DFT results

| Compound | Case | Method | Remark | Quadrupole coupling C_Q of ¹⁷O [MHz] |
|---|---|---|---|---|
| amorphous InGaZnO$_{4}$ | O atom (bonded to 2 In and 1 Zn at 1.98 to 2.14 Å), sample 1, generated by quenching, no defect introduced | HSE06 on r2SCAN geometries | such values missed their lab check; a learned potential made the glass | 3.87 |